r²SCAN gives SnPd6Mg [P4/mmm] an absorption of a small sphere in water (400 to 700 nm) of 16 μm²/μm³ and an absorption of a small sphere in water (700 to 1350 nm) of 4.2 μm²/μm³.